Simulation summary

Compound & Symmetry & System & Theory & Remark & Result \\
\hline
molybdenum monophosphide & I4$_{1}$md, no. 109 & on the lattice of TaP & DFT-PBEsol & - & mean nearest-neighbour distance 2.515 Å; mean bond length between the Mo site and its 6 nearest neighbours 2.517 Å \\
Au$_{2}$AgLiCl$_{8}$ & P$\bar{1}$, no. 2 & - & PBE+D3(BJ) & doubtful & mean nearest-neighbour distance 2.373 Å \\
hexagonal zinc metatitanate & - & +2.4% uniaxial strain along [11-20], other dimensions held & DFT-PBE & - & mean nearest-neighbour distance 1.925 Å; smallest first-neighbour distance of zinc 2.053 Å; longest Zn bond length in the first coordination shell 2.317 Å \\
HfTaSn2S8 (hafnium tantalum tin sulfide) & - & atomically thin sheet, biaxial strain ε∥ = +0.75% & DFT-PBEsol & - & mean nearest-neighbour distance 2.506 Å; thickness excluding van der Waals radii 2.999 Å; smallest first-neighbour distance of hafnium 2.531 Å; longest Hf bond length in the first coordination shell 2.572 Å \\
IrLaCsO$_{4}$ & I4mm, no. 107 & on the lattice of RbLaIrO4 & DFT-PBE & - & mean nearest-neighbour distance 2.152 Å; mean bond length between the Cs site and its 9 nearest neighbours 2.850 Å \\
ordered Cs$_{0.5}$Rb$_{0.5}$Cl$_{0.75}$Br$_{0.25}$ & P4mm, no. 99 & +1.6% biaxial strain in the (100) plane, other dimensions held & DFT-PBE & - & mean nearest-neighbour distance 3.587 Å; smallest first-neighbour distance of chlorine 3.543 Å; longest Cl bond length in the first coordination shell 4.395 Å \\
NbSTe & P-6m2 & on the lattice of TiSTe & rVV10 & - & mean nearest-neighbour distance 2.680 Å; mean bond length between the Nb site and its 6 nearest neighbours 2.680 Å \\
lithium monoboride & P6$_{3}$/mmc, no. 194 & +6.75% shear strain between [0001] and [1-100] & DFT-PBEsol & - & mean nearest-neighbour distance 1.934 Å; smallest first-neighbour distance of lithium 2.313 Å; longest Li bond length in the first coordination shell 2.315 Å \\
indium orthotantalate & Cmmm, no. 65 & on the lattice of InVO4 & DFT-PBE & - & mean nearest-neighbour distance 1.969 Å; mean bond length between the Ta site and its 6 nearest neighbours 1.967 Å \\
ordered AlSe$_{0.5}$S$_{0.5}$ & - & 2D sheet & DFT (LDA) & - & mean nearest-neighbour distance 2.366 Å; thickness excluding van der Waals radii 4.805 Å; a 3.608 Å; mean bond length between the Al site and its 4 nearest neighbours 2.416 Å \\
In$_{3}$Au$_{3}$N$_{2}$Sb$_{2}$ & P4mm, no. 99 & on the lattice of Au3In3N2Bi2 & DFT-PBEsol & - & mean nearest-neighbour distance 2.390 Å; avg. 1NN shell distance (Sb site) 3.392 Å \\
Al$_{2}$CuMg & Cmcm, no. 63 & +1.5% shear strain between [100] and [010] & DFT-PBE & - & mean nearest-neighbour distance 2.547 Å; smallest first-neighbour distance of aluminum 2.513 Å; longest Al bond length in the first coordination shell 3.149 Å \\
ordered W$_{0.5}$Mo$_{0.5}$S$_{2}$ & - & 2D sheet, +1.5% uniaxial strain in its plane, at right angles to a shortest lattice vector, other dimensions held & DFT-PBE & - & mean nearest-neighbour distance 2.420 Å; thickness excluding van der Waals radii 3.117 Å; smallest first-neighbour distance of sulfur 2.419 Å; longest S bond length in the first coordination shell 2.437 Å \\
Cu$_{2}$Pt$_{2}$RhCo & Pmm2, no. 25 & on the lattice of CoRhNi2Cu2 & DFT-PBEsol & - & mean nearest-neighbour distance 2.458 Å; mean bond length between the Pt site and its 12 nearest neighbours 2.525 Å \\
nickel orthogermanate & Fd$\bar{3}$m, no. 227 & +1.5% biaxial strain in the (001) plane, other dimensions held & DFT (r2SCAN) & - & mean nearest-neighbour distance 1.875 Å; smallest first-neighbour distance of germanium 1.800 Å; longest Ge bond length in the first coordination shell 1.800 Å \\
ordered Ga$_{0.875}$In$_{0.125}$N & Cmmm, no. 65 & on the lattice of Sc7InN8 & DFT (r2SCAN) & - & mean nearest-neighbour distance 2.149 Å; mean bond length between the Ga site and its 6 nearest neighbours 2.250 Å \\
Ba2PbO4 & Pbam & - & DFT-PBEsol & - & mean nearest-neighbour distance 2.331 Å; a 6.475 Å; unit-cell edge length b 10.58 Å; lattice parameter c 3.586 Å; mean bond length between the Ba site and its 7 nearest neighbours 2.723 Å \\
Pt$_{2}$SnTe$_{6}$ & - & 2D sheet & DFT (r2SCAN) & - & mean nearest-neighbour distance 2.719 Å; thickness excluding van der Waals radii 3.299 Å; a 4.027 Å; unit-cell edge length b 20.83 Å; mean bond length between the Te site and its 3 nearest neighbours 2.774 Å \\
VHfSi$_{4}$ & Amm2, no. 38 & on the lattice of HfTiSi4 & DFT-PBE & - & mean nearest-neighbour distance 2.543 Å; mean bond length between the V site and its 10 nearest neighbours 2.654 Å \\
ordered GaP$_{0.5}$As$_{0.5}$ & Cm, no. 8 & +4.5% biaxial strain in the (001) plane, other dimensions held & DFT-PBE & - & mean nearest-neighbour distance 2.469 Å; smallest first-neighbour distance of arsenic 2.523 Å; longest As bond length in the first coordination shell 2.574 Å \\
SnSi7 & P21/m & +1.6% uniaxial strain along [001], other dimensions held & DFT (LDA) & - & mean nearest-neighbour distance 2.381 Å; smallest first-neighbour distance of tin 2.500 Å; longest Sn bond length in the first coordination shell 2.693 Å \\
Co$_{9}$NbTaTi & P4mm, no. 99 & +2.4% biaxial strain in the (001) plane, other dimensions held & DFT-PBEsol & - & mean nearest-neighbour distance 2.540 Å; smallest first-neighbour distance of niobium 2.552 Å; longest Nb bond length in the first coordination shell 2.583 Å \\
SnCuInAg & Pm, no. 6 & +2.4% biaxial strain in the (001) plane, other dimensions held & DFT-PBEsol & - & mean nearest-neighbour distance 2.735 Å; smallest first-neighbour distance of indium 2.706 Å; longest In bond length in the first coordination shell 3.254 Å \\
Cd$_{3}$PbSe$_{4}$ & Cm, no. 8 & +2.4% biaxial strain in the (100) plane, other dimensions held & DFT (LDA) & - & mean nearest-neighbour distance 2.659 Å; smallest first-neighbour distance of cadmium 2.597 Å; longest Cd bond length in the first coordination shell 2.806 Å \\
CuGeO$_{2}$ & - & 2D sheet, on the lattice of CuSnO2 & DFT-PBE & - & mean nearest-neighbour distance 2.002 Å; thickness excluding van der Waals radii 1.311 Å; mean bond length between the Ge site and its 4 nearest neighbours 2.155 Å \\
SnTaS$_{4}$ & - & 2D sheet, +2% biaxial strain in its plane & DFT-PBEsol & - & mean nearest-neighbour distance 2.486 Å; thickness excluding van der Waals radii 2.809 Å; smallest first-neighbour distance of tantalum 2.446 Å; longest Ta bond length in the first coordination shell 2.485 Å \\
TlCsF$_{3}$ & Fm$\bar{3}$m, no. 225 & +2% biaxial strain in the (001) plane, other dimensions held & DFT (LDA) & - & mean nearest-neighbour distance 2.435 Å; smallest first-neighbour distance of cesium 3.336 Å; longest Cs bond length in the first coordination shell 3.368 Å \\
perovskite-type RbNbO3 & Amm2 & +2.4% uniaxial strain along [001] & DFT-PBEsol & doubtful & mean nearest-neighbour distance 2.078 Å; smallest first-neighbour distance of oxygen 1.855 Å \\
Pb3Si4Ge7 & Cm & on the lattice of Sn3Si4Ge7 & DFT-PBEsol & - & mean nearest-neighbour distance 2.437 Å; mean bond length between the Pb site and its 4 nearest neighbours 2.652 Å \\
ordered K$_{0.5}$Li$_{0.5}$Se & P6$_{3}$/mmc, no. 194 & on the lattice of KLiS2 & DFT-PBEsol & - & mean nearest-neighbour distance 2.715 Å; avg. 1NN shell distance (Se site) 2.454 Å \\
SnCdCa$_{2}$S$_{4}$ & P4/mmm, no. 123 & on the lattice of Ca2CdZnS4 & DFT-PBE & - & mean nearest-neighbour distance 2.772 Å; mean bond length between the Sn site and its 6 nearest neighbours 2.773 Å \\
NiCo$_{5}$Fe$_{6}$ & Cmmm, no. 65 & +1% biaxial strain in the (001) plane, other dimensions held & DFT (r2SCAN) & - & mean nearest-neighbour distance 2.466 Å; smallest first-neighbour distance of cobalt 2.463 Å; longest Co bond length in the first coordination shell 2.484 Å \\